NiCo3Fe4 [P4/mmm, tetragonal]; PBE (remark: doubtful: it includes the strain energy of another functional's geometry); heat of formation: -0.02 eV atom⁻¹
Ga3InP2As2 [Pmm2, orthorhombic], -0.5% biaxial strain parallel to (001); MACE-MPA-0 (machine-learned potential); strain energy per atom: 0.359 meV/atom; mean biaxial stress (tension positive): -0.489 GPa
InBSF4 [F-43m, cubic], in the unit cell of InBSeF4; r2SCAN (remark: doubtful); DOS within ~0.2 eV of EF: 0.097 states/eV per atom
GaAlP2 [R3m]; PBEsol; C13: 43.73 GPa; C33: 170.0 GPa; C44: 43.31 GPa; Voigt-Reuss-Hill Poisson ratio ν_VRH: 0.260; hardness (Vickers, empirical estimate): 7.414 GPa; longitudinal acoustic velocity (polycrystalline average): 6.829 km s⁻¹